Computed values

formula & symmetry & system & functional & remark & result \\
\hline
amorphous InGaZnO4 & - & O atom (bonded to 2 In and 2 Ga; 3.22 Å from the defect) at interstitial H (charge +1; as a hydroxyl; nearest metals Zn at 2.2 Å, In at 2.6 Å, Ga at 2.7 Å, In at 2.8 Å and Ga at 2.9 Å) & r2SCAN & such values missed their lab check; a learned potential made the glass & NQCC C_Q for ¹⁷O 3.22 MHz; quadrupolar asymmetry 0.22 \\
amorphous WO3 with 4.1 OH per nm² (a model of tungsten's native oxide), carrying the product of O-H* + Ru(EtCp)2 → O-Ru(EtCp)* + EtCpH & - & H2 adsorbed, 1.46 nm² cell, gas at 10 Pa & transition-state theory on HSE06-D3(BJ)//r²SCAN+rVV10 & not checked against measurements; one patch of a glass that a learned potential made & log10 of the equilibrium fractional coverage by the intact molecule at 250 °C, ignoring reactions -6.7 \\
Σ49 (9-14)[11-2] symmetric tilt grain boundary in bcc Mo & - & - & r2SCAN & this method missed its lab check & GBE (grain boundary energy) 2.338 J/m2; excess volume per unit area 0.30 Å \\
the reaction Ru(C6H6)(chd)* → Ru(chd)* + C6H6* on Ru(0001) precovered with 1.3 chd per nm² & - & 1.59 nm² cell, chd: 1,3-cyclohexadiene & harmonic transition-state theory on optB88-vdW//rev-vdW-DF2 & the same calculation in rev-vdW-DF2 missed its lab check on clean surfaces' barriers; the search may have missed a lower arrangement of the layer; the path may rise further; any barrier to entering the layer is left out; only an estimate, as no saddle converged; may be too fast, as any rise to the separated fragments isn't counted & base-10 logarithm of the reaction probability per incident gas molecule at 300 °C, if not blocked by the layer -1.9 \\
wurtzite GaN co-doped with Ca (16.7% of cation sites) and Si (16.7% of cation sites) & - & stress-free, one quasi-random Ga32Ca8Si8N48 cell, uniform polarization reversal through the layered hexagonal structure & HSE06 on r²SCAN+rVV10 geometries & - & theoretical energy gap (at the transition state) 2.20 eV \\
amorphous SiO2 with 4.1 Si-CH3 per nm² & - & F atom (bonded to Si of the surface) of reacted hexafluorobutadiene (split into C5H3F5 (with CH3 from the slab, with no bond to the surface) and F (on Si)), coverage 0.69 per nm² & HSE06 ΔSCF on r²SCAN+rVV10 geometries & not checked against measurements; one small patch, and a learned potential made the glass; other products may be lower & F 1s core-electron binding energy shift (ΔCEBE) from F attached to C by a bond of 1.35 Å in gaseous C$_4$F$_6$ -1.46 eV \\
TiC & Fm$\bar{3}$m, #225 & Ru diffusing by the vacancy mechanism, on Ti's site, paired with a vacancy of Ti, rich limits set by the pure elements or spontaneous vacancies, ignoring other compounds & r2SCAN & this method missed its lab check; an upper bound; a lower path may be missing; diffusion in real samples may be far faster & diffusion activation energy at the equilibrium vacancy concentration under Ti-rich conditions 9.62 eV; diffusion activation energy at the equilibrium vacancy concentration under C-rich conditions 8.82 eV \\
AlCl3 on the chlorinated monoclinic HfO2(-111) slab, terminal Cl at 2.3 nm⁻² and bridging Cl at 6.9 nm⁻² & - & not dissociated, surface concentration 0.76E14 cm-2 & r²SCAN+rVV10 & not checked against measurements & adsorption energy referenced to half a gas-phase Al$_2$Cl$_6$ molecule -0.29 eV \\
Ge & Fd$\bar{3}$m, #227 & germanium recoil atom, bonded to 4 Ge, 144-atom cell at 0 K, kicked along [-0.04 -0.73 1], 35° from pointing at a bonded neighbour, on a line that passes 0.6 Å from the Ge atom 4.0 Å ahead, one trajectory after a recoil of 51.4 eV & r2SCAN & not checked against measurements & maximum potential energy along the trajectory relative to the perfect crystal 36.72 eV \\
an adlayer of AlCl on Co(0001) & - & 0.85 nm² cell & RPBE//rev-vdW-DF2 & not checked against measurements; a forced packing, past saturation; the program warned about an electronic state & coverage-averaged adsorption energy at 11.8/nm², per adsorbate, negative when stable -1.40 eV \\
amorphous Si$_3$N$_4$ network & - & one H2 molecule, at one cell's bottleneck, centred 1.76 Å from the nearest atom of the undisturbed glass, closest contact H to N 1.89 Å & transition-state theory on r²SCAN+rVV10 & not checked against measurements; a learned potential made the glass; for the intact gas, which may also react with the glass; the gas reacts beyond the saddle; uncertain by an order of magnitude or more; a real film may be far more permeable & decadic logarithm of the gas permeability coefficient in mol·m⁻¹·s⁻¹·Pa⁻¹ for that cell at infinite dilution and 25 °C -63.1; decadic logarithm of the gas permeability coefficient in mol·m⁻¹·s⁻¹·Pa⁻¹ for that cell at infinite dilution and 200 °C -44.7; decadic logarithm of the gas permeability coefficient in mol·m⁻¹·s⁻¹·Pa⁻¹ for that cell at infinite dilution and 400 °C -35.5; decadic logarithm of the gas permeability coefficient in mol·m⁻¹·s⁻¹·Pa⁻¹ for that cell at infinite dilution and 900 °C -26.1 \\
wurtzite GaN & - & Li$_\text{i}$ center, charge +1, atom: N with 1 Li at 1.95 Å and 4 Ga at 1.97 to 2.01 Å, 1.9 Å from the defect & r²SCAN ΔSCF & such values missed their lab check & N 1s XPS chemical shift relative to the defect-free host 0.57 eV; initial-state component of the nitrogen 1s XPS chemical shift, referenced to the defect-free host 0.62 eV; screening contribution to the N 1s binding-energy shift with respect to the pristine crystal -0.05 eV \\